Crystal; Symmetry; Theory; Mean interlayer d-spacing [Å]
MoSeTe; C2/m; rev-vdW-DF2; 6.867
TaSnS4 (tantalum tin sulfide); P2/m, monoclinic; PBE+D3(BJ); 5.639
Ge4NF4Cl; Cm; rVV10; 5.077
WMoS2Se2; Cm; PBE+D3(BJ); 6.231